Computed values

| compound | symmetry | theory | remark | result |
|---|---|---|---|---|
| triclinic P4O7S | P-1, #2 | r2SCAN+rVV10 | - | elastic stiffness constant C45 -2.8 GPa; elastic stiffness constant C46 -1.4 GPa; elastic stiffness constant C56 -1.7 GPa |
| hexagonal Sr2Cu2AsP | P-6m2, #187 | r2SCAN | - | elastic stiffness constant C11 156 GPa; elastic stiffness constant C12 36.9 GPa; elastic stiffness constant C13 33.9 GPa; elastic stiffness constant C33 102 GPa; elastic stiffness constant C44 41.3 GPa |
| LaMgInTe3 | Cmcm | r2SCAN+rVV10 | elastically unstable | elastic stiffness constant C44 -1.7 GPa; elastic stiffness constant C55 20.6 GPa; elastic stiffness constant C66 18.1 GPa |
| tetragonal Cu15Ti2V3S20 | P-42m, #111 | r2SCAN | - | elastic stiffness constant C11 93.1 GPa; elastic stiffness constant C12 18.4 GPa; elastic stiffness constant C13 17.9 GPa; elastic stiffness constant C33 93.2 GPa; elastic stiffness constant C44 16.5 GPa; elastic stiffness constant C66 16.1 GPa |
| triclinic NaNpH2Cl8 | P-1, #2 | r2SCAN+rVV10 | - | elastic stiffness constant C45 0.3 GPa; elastic stiffness constant C46 0.8 GPa; elastic stiffness constant C56 0.0 GPa |
| tetragonal Rb2WBr2Cl4 | I4/mmm, #139 | r2SCAN+U+rVV10 | - | elastic stiffness constant C11 35.1 GPa; elastic stiffness constant C12 6.4 GPa; elastic stiffness constant C13 12.0 GPa; elastic stiffness constant C33 27.7 GPa; elastic stiffness constant C44 10.9 GPa; elastic stiffness constant C66 6.0 GPa |
| Mg3Rh3In2 | Pmmm | r2SCAN | - | elastic stiffness constant C44 73.6 GPa; elastic stiffness constant C55 82.3 GPa; elastic stiffness constant C66 60.4 GPa |
| La6GeAs5 | C2/m | r2SCAN+rVV10 | - | elastic stiffness constant C44 48.2 GPa; elastic stiffness constant C55 47.9 GPa; elastic stiffness constant C66 36.9 GPa; elastic stiffness constant C15 -17.1 GPa; elastic stiffness constant C25 17.6 GPa; elastic stiffness constant C35 -0.6 GPa |